Calculated properties

DFT (PBE) predicts that h-TiAl2 (+2% [010] uniaxial strain, lateral dimensions fixed) has a mean nearest-neighbor separation of 2.753 Å, a minimum distance from Ti to its nearest neighbors of 2.755 Å and a longest Ti bond length in the first coordination shell of 3.058 Å.
DFT-LDA predicts that Ti3PtGe4 (Pm) (remark: doubtful: it includes the strain energy of another functional's geometry) has a ΔHf of -0.54 eV per atom.